[Meep, on r2SCAN] Sc₈As₄Se₃ (C2/m, No. 12): wire-grid extinction ratio (ER) at λ = 193 nm = 20.6 dB, wire-grid polarizer transmittance at 193 nm = 28 %
[r2SCAN+U] Y₂Mn₂O₇ (110) (Fd3̄m, No. 227) (remark: may be polar): surface formation energy = 1.59 J m-2
[DFT (r2SCAN)] KNdO2 (R-3m): formation energy per atom = -2.83 eV per atom
[DFT (r2SCAN)] stannite-type Ag₂ZnSnS₄ (001): surface formation energy = 0.38 J m-2
[hybrid DFT (HSE06)] Li₂ZnGeS₄ (I4̄, No. 82): optical permittivity ε_opt = 4.44, frequency of the lowest Γ-point optical mode = 111 cm^-1, maximum zone-center phonon frequency with LO-TO splitting = 448 cm^-1
[phonons alone in r2SCAN, at 300 K] MgNi₅As₂ (Immm, No. 71): electron mean free path λ at 300 K (r2SCAN, with any SOC correction) = 5.8 nm, ρ_ph(300 K) from r2SCAN with any SOC correction = 39.26 micro-ohm cm
[DFT (r2SCAN)] Y3InO6 (Cmc21): magnetic moment = 0.00 Bohr magnetons per atom
[HSE06, on the structure from r2SCAN, of the electrons alone, at long wavelengths] perovskite YGaO₃: birefringence at the HSE06 level = 0.026, HSE06 refractive index = 2.002
[DFT (r2SCAN)] Nb₃Al₂ (210) (P4/mbm, No. 127): surface formation energy = 2.47 J m-2
[the bands' velocities (r2SCAN, with PBEsol's spin-orbit correction)] LiPt₇ (Fm3̄m, No. 225): plasma energy ħω_p (r2SCAN) = 5.83 eV
[r2SCAN+rVV10] HgZnTe2 (P-4m2): compression modulus = 48 GPa
[DFT (r2SCAN)] Mg₂RuH₆ (Fm3̄m, No. 225): magnetic moment = 0.00 Bohr magnetons per atom